First-principles data

With GGA-PBE, we obtain for tetragonal HfN₅Ta₄ (space group I4/mmm) (at 3 GPa) an a-axis length of 3.113 Å, a mass per unit volume of 14.78 g/cm³, an average nearest-neighbour interatomic distance of 2.194 Å and an average distance from the Ta site to its 6 nearest neighbors of 2.238 Å.
Calculations on tetragonal Ba₂CaO₁₂SrTi₄ (space group I4/mmm) (+2% biaxial strain in the (110) plane) with PET-OMat-S (machine-learned potential) yield an E_strain of 8.880 meV/atom and a mean biaxial stress (tension positive) of 5.473 GPa.
Calculations on hexagonal NW (space group P6₃/mmc) (+1.5% biaxial strain in the (0001) plane) with LDA yield an electronic density of states near the Fermi level (within about 0.2 eV) of 0.323 states/eV per atom.
Calculations on orthorhombic Li₂O₂Pd (space group Immm) with PBE0@PBE (remark: doubtful: the k-points may have missed a band edge, or a crossing of bands) yield a computed electronic band gap of 3.91 eV.
Calculations on cubic O₈TiZr₃ (space group Pm3̄m) with rigid-ion Morse (force field) yield an atomic volume of 10.8 Å3/atom.
Calculations on hexagonal CaCuP (space group P6₃/mmc) with PET-OMAD-S (machine-learned potential) yield an atomic volume of 17.8 Å3/atom.
With PBE+D3, we obtain for In2Si2O7 (space group C2/m) (-1.2% uniaxial strain along [100]) a computed Eg^dir of 2.658 eV.
Calculations on trigonal HgMgSe₂ (space group P3m1) with PET-OMat-S (machine-learned potential) yield an atomic volume of 28.8 Å3/atom.
With GGA-PBEsol, we obtain for cubic SZn an E − E(P3m1) of -0.87 meV/atom.
With LDA, we obtain for rhombohedral AlNPSb (space group R3m) a Voigt–Reuss–Hill shear modulus of 38.97 GPa, an isotropic Young's modulus in the Voigt–Reuss–Hill (VRH) scheme of 101.6 GPa, a stiffness matrix element C11 of 152.9 GPa, a stiffness matrix element C12 of 98.98 GPa, a stiffness matrix element C13 of 36.67 GPa and a stiffness matrix element C33 of 138.7 GPa.
Calculations on hexagonal NTa (space group P6₃mc) with optB86b-vdW yield a total density of states (TDOS) at EF of 0.220 states/eV per atom, an average Fermi velocity of 2.616 10⁵ m/s and an E − E(P6̄2m) of 448.7 meV/atom.
With GGA-PBEsol, we obtain for PbCdSe2 (space group R3m) (at 4 GPa) a relative volume variation of -8.767 %.
With LDA, we obtain for Pd3Cu3Sn2 (space group Pmm2) (remark: doubtful: it includes the strain energy of another functional's geometry) a ΔEf of -0.28 eV per atom.
Calculations on orthorhombic Hf₄N₅Zr (space group Immm) with r²SCAN yield an a-axis length of 3.199 Å, a length of lattice vector b of 4.527 Å, a unit cell dimension c of 16.02 Å, a mass per unit volume of 12.53 g/cm³, an average nearest-neighbour interatomic distance of 2.244 Å and a shortest Hf nearest-neighbour distance of 2.221 Å.
In experiments on Si0.70Ge0.30 (alloy, amorphous), the optical gap is 1.5 eV (film, hydrogenated (a-Si1-xGex:H)). Calculations on monoclinic Ge₃Si₇ (space group Cm) with GFN1-xTB (tight binding) yield a computed electronic band gap of 0.40 eV.
Calculations on a two-dimensional crystal of Br₃Ti (+1.5% uniaxial strain along a shortest lattice vector) with r²SCAN yield an ionization energy of 5.21 eV.